DFT results

- a free-standing (101) film of 8 cation layers cut from polar orthorhombic (Pca21) Hf0.5Zr0.5O2, polar axis c, Hf and Zr in alternate planes, with 3 × (O added as a peroxide) on each face per 37 Å² cell: r2SCAN+rVV10 (remark: not checked against measurements; the k-mesh can miss a band edge) ionisation energy (polarization's positive face) 5.46 eV, ionisation energy (polarization's negative face) 7.37 eV, electron affinity (polarization's positive face) 3.52 eV, electron affinity (polarization's negative face) 5.43 eV, theoretical band gap (counting any surface states) 1.9 eV
- free-standing (101)-oriented anatase TiO2 film (I41/amd, 4 cation layers thick), 2×1 cell, 1 × (3 O replaced by 2 N) on each face per 39 Å² cell: r2SCAN+rVV10 (remark: the same calculation in HSE06 missed its lab check; the k-mesh can miss a band edge) ionisation energy (from the bulk band edge, mean of both faces) 6.78 eV